First-principles data

## monoclinic CuAlCl₄ (cuprous aluminum tetrachloride) in #5
PBEsol results
remark: doubtful: it relaxed to a cell whose proportions differ from the given one's by over 8%
highest zone-centre vibration of the computed cell: 492.4 cm⁻¹

## hexagonal NbVRuC in #187
PET-OMAD-S (machine-learned potential) results
volume: 12 Å³ per atom

## BaSb2O6 in C2/m
HSE06 results
theoretical band gap: 3.6 eV

## Be3Zn2Se5 in R3m, on the lattice of Be3Zn2S5
r2SCAN results
static dielectric constant: 7

## rhombohedral ThCdNAs in #166
r2SCAN results
volume: 21 Å³ per atom

## Ba2N2H in C2/c, +2% biaxial strain in the (001) plane, other dimensions held
PBEsol results
theoretical band gap: 0.0 eV

## rhombohedral CaLa₂Ir in #166
PBEsol results
volume: 36 Å³ per atom

## cubic barium disilicide
HSE06 results
theoretical band gap: 0.4 eV
experimental value: BaSi2 (orthorhombic): band gap 1.3 eV (polycrystal, resistivity vs temperature)